Simulation summary

Crystal	Space group	System	Method	Remark	Result
α-Al2O3	-	Zn-on-Al substitution next to a N-on-O substitution, charge +1, spin 1/2, about C1 symmetry, nucleus: O with 1 N at 1.42 Å, 1 Zn at 1.97 Å and 2 Al at 1.99 to 2.16 Å, 1.42 Å from the atom with the most spin	PBEsol on HSE06 geometries	this charge is never the stable one	isotropic part of the ¹⁷O hyperfine tensor -7.11 MHz; ¹⁷O anisotropic hfi parameter (A∥ − a)/2 -23.7 MHz; oxygen-17 quadrupole coupling constant (QCC) -11.5 MHz; N↑ − N↓ in the atom's Voronoi cell 0.126 electrons
monoclinic ZrO2	P21/c, No. 14	interstitial H atom next to a Ta-on-Zr substitution, charge +1, spin 1/2, about C1 symmetry, nucleus: O with 1 Ta at 2.15 Å and 3 Zr at 2.18 to 2.28 Å, 2.15 Å from the atom with the most spin	DD-PBE0 on HSE06 geometries	this charge is never the stable one	isotropic part of the ¹⁷O hyperfine tensor -1.09 MHz; ¹⁷O anisotropic hfi parameter (A∥ − a)/2 -3.18 MHz; oxygen-17 quadrupole coupling constant (QCC) 1.04 MHz; N↑ − N↓ in the atom's Voronoi cell 0.028 electrons
m-HfO2	-	O vacancy next to a Sr-on-Hf substitution, charge -1, spin 1/2, on the O site with 3 Hf at a mean 2.08 Å, about C1 symmetry, nucleus: O with 4 Hf at 2.17 to 2.28 Å, 2.18 Å from the atom with the most spin	r²SCAN on HSE06 geometries	in a test radical the isotropic part was over 25% off the all-electron value	isotropic part of the ¹⁷O hyperfine tensor -26.9 MHz; ¹⁷O anisotropic hfi parameter (A∥ − a)/2 -6.07 MHz
alpha-quartz SiO2	P3221, No. 154	P-on-Si substitution next to a Hf-on-Si substitution, charge 0, spin 1/2, about C1 symmetry, nucleus: O with 1 Si at 1.63 Å, 1 P at 1.73 Å and 1 Hf at 2.82 Å, 1.73 Å from the atom with the most spin	PBEsol on HSE06 geometries	this charge is never the stable one	isotropic part of the ¹⁷O hyperfine tensor -152 MHz; ¹⁷O anisotropic hfi parameter (A∥ − a)/2 -26.5 MHz; oxygen-17 quadrupole coupling constant (QCC) -5.66 MHz; N↑ − N↓ in the atom's Voronoi cell 0.173 electrons
HfZrO4	Pc	W on Hf's site next to interstitial H, polar orthorhombic phase, Hf and Zr in alternate (001) planes, charge 0, spin 1/2, about C1 symmetry, nucleus: O with 1 W at 2.05 Å, 1 H at 2.06 Å, 1 Hf at 2.09 Å and 1 Zr at 2.21 Å, 2.05 Å from the atom with the most spin	r²SCAN on HSE06 geometries	in a test radical the isotropic part was over 25% off the all-electron value	isotropic part of the ¹⁷O hyperfine tensor -1.66 MHz; ¹⁷O anisotropic hfi parameter (A∥ − a)/2 -6.12 MHz
rutile GeO2	-	Rh-on-Ge substitution, charge +1, spin 1, about D2h symmetry, nucleus: O with 2 Ge at 1.89 to 1.95 Å and 1 Rh at 1.91 Å, 1.91 Å from the atom with the most spin, mean of 4 alike	r²SCAN on HSE06 geometries	in a test radical the isotropic part was over 25% off the all-electron value	isotropic part of the ¹⁷O hyperfine tensor -10.6 MHz; ¹⁷O anisotropic hfi parameter (A∥ − a)/2 -13.8 MHz
rutile SnO2	-	N-on-O substitution next to a Ga-on-Sn substitution, charge -1, spin 1/2, about C2v symmetry, nucleus: O with 3 Sn at 2.04 to 2.09 Å, 2.71 Å from the atom with the most spin	PBEsol on HSE06 geometries	-	isotropic part of the ¹⁷O hyperfine tensor 6.71 MHz; ¹⁷O anisotropic hfi parameter (A∥ − a)/2 -1.77 MHz; oxygen-17 quadrupole coupling constant (QCC) 6.01 MHz; N↑ − N↓ in the atom's Voronoi cell 0.004 electrons
HfSiO4	I41/amd, No. 141	Ti-on-Hf substitution next to a F-on-O substitution, charge 0, spin 1/2, about Cs symmetry, nucleus: O with 1 Si at 1.62 Å, 1 Ti at 2.01 Å and 1 Hf at 2.21 Å, 2.01 Å from the atom with the most spin	PBEsol on HSE06 geometries	-	isotropic part of the ¹⁷O hyperfine tensor 7.24 MHz; ¹⁷O anisotropic hfi parameter (A∥ − a)/2 -1.61 MHz; N↑ − N↓ in the atom's Voronoi cell 0.016 electrons